Simulation summary

## ZrTiSi2O8 in I-4m2
LAK results
median energy of the optical transitions: 8.361 eV

## P1 Si1 in Pnnm
r2SCAN0 results
median energy of the optical transitions: 5.661 eV

## H1 Se2 V1 in R3m
HSE06+BSE results
median energy of the optical transitions: 3.423 eV

## As6 Be4 N1 Sb1 Si4 in P1
evGW@r2SCAN results
median energy of the optical transitions: 5.106 eV

## Mg4 S1 Se2 Te2 Zn1 in P1
SCAN0 results
median energy of the optical transitions: 7.430 eV

## C3 Ca3 Te1 in P6̄m2
DD-RSH-CAM results
median energy of the optical transitions: 6.085 eV

## Ba2Y2AgAuTe6 in Amm2
hybrid DFT (HSE06) results
median energy of the optical transitions: 4.615 eV

## Ag1 In1 Mg2 S4 in Fmm2
GW (G0W0 from r2SCAN) results
median energy of the optical transitions: 7.815 eV